Calculated properties

rev-vdW-DF2 gives Ba₂MgPtO₆ (Fm3̄m) a DOS near EF (about ±0.4 eV) of 0.630 states/eV per atom.

HSEsol gives the (010) surface of CaAuBiSe3 (P21/m) (8.1 Å film) an ionization energy of 5.5 eV.

AM05 predicts that TiNb₂V (F4̄3m) (remark: doubtful: it includes the strain energy of another functional's geometry) has an E_f of 0.1 eV/atom.

r2SCAN+rVV10 gives CuGaSn(101̄1) surface (R3̄m) (t_film = 11.0 Å) a DOS near EF (about ±0.2 eV) of 0.311 states/eV per atom.

PBEsol gives TiAs2-type hafnium diantimonide(010) surface (t_film = 11.2 Å) a work function φ of 4.9 eV.

PBEsol gives Ge₃O₄(010) surface (Pbam) (t_film = 8.4 Å) a calculated electronic band gap of 1.9 eV.

PET-OMAD-S (machine-learned potential) gives V5B2C (I4/mcm) an E_f of -0.6 eV/atom.

r2SCAN predicts that a Sn-on-In substitution (SnIn) (site 3 of 4) in LaY₂In₉ (P4/mmm) (substituted fraction x = 1/18) has a cell parameter a of 4.659 Å, a unit-cell edge length c of 14.09 Å, an average distance from the dopant site to its 12 nearest neighbors of 3.294 Å and a lattice volume change on a per-atom basis of 0.447 %.

r2SCAN predicts that MnCo₃PtNi₃ (Pmm2) has a DOS near EF (about ±0.4 eV) of 0.809 states/eV per atom, a spin polarization ratio near the Fermi energy of -60.79 % and a maximum site-projected spin moment of 3.572 μ_B.

PBEsol predicts that ScIrGa (Pnma) has a DOS near EF (about ±0.4 eV) of 0.524 states/eV per atom, a Hill shear modulus of 35.39 GPa, a VRH Young's modulus of 98.23 GPa, a Voigt-Reuss-Hill Poisson ratio ν_VRH of 0.388, a polycrystalline longitudinal elastic wave velocity vl of 4.350 km s⁻¹ and a S-wave velocity of the polycrystalline material of 1.861 km s⁻¹.

r2SCAN gives a La-on-Ba substitution (LaBa) in Ba₂Pd₃AuIn₄ (C222) (substituted fraction x = 1/6) a DOS near EF (about ±0.4 eV) of 0.562 states/eV per atom.

r2SCAN+rVV10 predicts that InGaS3 (P61) has an E_f of -0.9 eV/atom.

PBEsol predicts that Sc₃PdAl₃Si₂(101̄0) surface (P6̄2m) (t_film = 11.4 Å) has a surface formation energy of 1.5 J/m^2.

PBEsol predicts that a substitutional Pt impurity (PtAl) in hexagonal close-packed aluminum (substituted fraction x = 1/36) has a ΔE_sub of -1.7 eV.

optB86b-vdW gives a neutral Mg monovacancy (VMg) (site 1 of 3) in Mg₃GaAlN₄ (Cc) (36-atom supercell) (remark: doubtful: the moment doesn't fit the electron count, so bands are partly filled on this k-mesh) a M_tot per cell of 0.741 μ_B and a maximum site-projected spin moment of 0.083 μ_B.

BEEF-vdW gives discandium carbide (P3̄m1) a DOS near EF (about ±0.4 eV) of 0.847 states/eV per atom.

SevenNet-l3i5 (machine-learned potential) predicts that a Bi-on-Sb substitution (BiSb) in SrCu₂AsSb (P4/nmm) (substituted fraction x = 1/8) has a ΔE_sub of 0.4 eV.

LDA gives HfSnS₄ (C2/c) an electron effective mass m* of 0.59 m0.

PBEsol predicts that a (001) film of MgZrSb (about 7 Å thick (on the ordered crystal's own axes), with Zn for the outermost Mg) has a work function φ of 4.4 eV.

BLYP predicts that a Pb-on-Ge substitution (PbGe) in kesterite CZGS (I4̄) (substituted fraction x = 1/4) has a calculated energy of the lowest unoccupied state relative to the highest occupied state of 0.127 eV.

r2SCAN predicts that CoPt₄Cu₅ (P1̄) has a cell parameter a of 4.468 Å, a length of lattice vector b of 5.254 Å, a unit-cell edge length c of 6.079 Å, a ρ of 14.61 g/cm3, a mean nearest-neighbour (NN) spacing of 2.579 Å and a closest atom–atom distance of 2.567 Å.

PBEsol+DMFT gives CrCuAl(001) surface (P4/nmm) (t_film = 8.4 Å) a calculated electronic band gap of 0.0 eV.

PBEsol gives Ca₃CrN₃(001) surface (Cmcm) (t_film = 10.0 Å) a surface formation energy of 0.9 J/m^2.

BEEF-vdW predicts that Sr₄PbSe₅(100) surface (I4/m) (t_film = 4.9 Å) (remark: doubtful: it includes the strain energy of another functional's geometry) has a surface formation energy of 0.5 J/m^2.